Computed values

YRu₂RhB (No. 123) by PBEsol => computed bandgap energy 0.00 eV